r²SCAN predicts that an O atom (bonded to 2 In, 1 Ga and 1 Zn; 2.93 Å from the defect) at an O vacancy (charge 0; the missing O was bonded to 1 In, 1 Ga and 1 Zn; nearest metals Ga at 1.6 Å, Zn at 1.8 Å, In at 2.0 Å, Zn at 3.4 Å and Ga at 3.5 Å) in amorphous In-Ga-Zn oxide (In:Ga:Zn = 1:2:1) (remark: not checked against measurements; a learned potential made the glass; with the core hole its sign may differ) has an initial-state O 1s core-level shift (CLS) from the mean O binding energy in the defect-free film of 0.41 eV and an initial-state O 1s core-level shift (CLS) from the same atom's binding energy in the pristine structure of 0.11 eV.

r²SCAN+rVV10 gives the etch step (*N)2GeF2 + HF(g) + H2O(g) → (*N)GeF3···*NH + H2O(g) (HF adding across the Ge-N back bond, with H2O as the proton's relay; once the site has reacted with 1 HF; Ge in place of the reacting Si atom; the site also has a dative bond to *NH2) on β-Si3N4(0001) with NH2 and NH coverages of 6.0 and 6.0 nm⁻² (periodic slab with a lateral area of 1.50 nm²) (remark: a lower adsorbed state, with the proton already passed, may exist) a change in zero-point energy from the adsorbed reactant to the transition state of -0.13 eV and a zero-point energy correction to the co-adsorption energy of the two reactant molecules of 0.17 eV.

binary-encounter-Bethe (BEB) theory on Hartree-Fock orbitals with an ωB97M-V threshold gives gaseous GaCl2I (name: dichloroiodogallium) (remark: not checked against measurements) a 12 eV total electron ionisation (EI) cross-section of 0.484 Å², a 15 eV total electron ionisation (EI) cross-section of 2.31 Å², a 20 eV total electron ionisation (EI) cross-section of 5.77 Å², a 30 eV total electron ionisation (EI) cross-section of 9.91 Å², a 50 eV total electron ionisation (EI) cross-section of 12.9 Å² and a 70 eV total electron ionisation (EI) cross-section of 13.3 Å².

ωB97M-V//r²SCAN+rVV10 gives the reaction O-H* + Mo(NtBu)2(NMe2)2 → O-Mo(NtBu)2(NMe2)* + HNMe2 (Mo(NtBu)2(NMe2)2 = bis(tert-butylimido)bis(dimethylamido)molybdenum) at a full inhibitor layer of butylphosphonic acid (bound by BuPO3H2 + OH* → PC4H10O3* + H2O; 3.4 per nm²), less one molecule per cell, on a-SiO2 with a surface OH coverage of 4.1 per nm² (lateral cell area: 1.45 nm²) (remark: not checked against measurements; a lower path may exist; one patch of a glass that a learned potential made; the slab has a lower form) a saddle-point energy relative to the isolated reactants of -0.57 eV and an activation energy E_a referenced to the adsorbed state of 0.65 eV.